Computed values

Crystal & Symmetry & Case & Functional & Remark & Result \\
\hline
copper cobalt nickel sulfide (CuCoNiS4) & Imma, #74 & - & r2SCAN & - & lattice parameter along the a axis 6.675 Å; b-axis lattice constant 6.745 Å; cell length c 9.459 Å \\
magnesium cadmium zinc oxide (MgCd3Zn2O6) & Cm, #8 & Hg_Cd defect (site 1 of 3), 1 out of 6 & r2SCAN & - & lattice parameter along the a axis 18.56 Å; b-axis lattice constant 3.408 Å; cell length c 5.240 Å; average distance from the dopant site to its 4 nearest neighbors 2.307 Å; volume change per atom 0.028 % \\
scheelite-type SrMoO4 & I41/a & As substituting for Mo, 1 in 4 & r2SCAN & - & lattice parameter along the a axis 5.388 Å; cell length c 12.03 Å; average distance from the dopant site to its 4 nearest neighbors 1.705 Å; volume change per atom -0.788 % \\
Cr-Al compound Cr5Al & Cmmm, #65 & - & PBEsol & doubtful & lattice parameter along the a axis 4.076 Å; b-axis lattice constant 12.11 Å; cell length c 2.891 Å; density 6.680 g cm⁻³; mean nearest-neighbor separation 2.448 Å; minimum interatomic distance 2.433 Å \\
LaPt2Ga & P63/mmc & - & r2SCAN & - & lattice parameter along the a axis 4.393 Å; cell length c 9.939 Å; density 11.97 g cm⁻³; mean nearest-neighbor separation 2.747 Å; minimum interatomic distance 2.620 Å \\
strontium niobium nitride (Sr2NbN3) & C2/c, #15 & Si_N defect (site 3 of 4), 1 out of 12 & HSE06 & - & lattice parameter along the a axis 6.116 Å; b-axis lattice constant 11.39 Å; cell length c 12.83 Å; mean nearest-neighbor distance dNN of the dopant site 2.468 Å; volume change per atom 5.294 % \\
La3ZnN & R-3c & F substituting for N, 1 in 6 & r2SCAN & - & lattice parameter along the a axis 7.126 Å; cell length c 17.68 Å; average distance from the dopant site to its 6 nearest neighbors 2.657 Å; volume change per atom 0.219 % \\
Ga4Al2As5Sb & P1, #1 & S_As defect (site 2 of 5), 1 out of 10 & r2SCAN & - & lattice parameter along the a axis 4.092 Å; b-axis lattice constant 6.664 Å; cell length c 10.68 Å; average distance from the dopant site to its 4 nearest neighbors 2.510 Å; volume change per atom 0.173 % \\
CsCrP2S7 & C2 & N substituting for S (site 4 of 4), 1 in 28 & r2SCAN & - & lattice parameter along the a axis 8.568 Å; b-axis lattice constant 9.647 Å; cell length c 6.960 Å; mean nearest-neighbor distance dNN of the dopant site 1.639 Å; volume change per atom -0.596 % \\
Ag (silver) & - & Pt_Ag defect, 12.5% Pt doping & r2SCAN & - & lattice parameter along the a axis 4.076 Å; average distance from the dopant site to its 12 nearest neighbors 2.882 Å; volume change per atom -2.135 % \\
nickel indium selenide (Ni5InSe) & P4/mmm, #123 & Br_Se defect, 1 out of 4 & r2SCAN & - & lattice parameter along the a axis 3.712 Å; cell length c 6.675 Å; average distance from the dopant site to its 8 nearest neighbors 2.429 Å; volume change per atom 1.207 % \\
In2Se (indium(I) selenide) & C2/m, #12 & - & PBEsol & - & lattice parameter along the a axis 11.89 Å; b-axis lattice constant 4.344 Å; cell length c 7.954 Å \\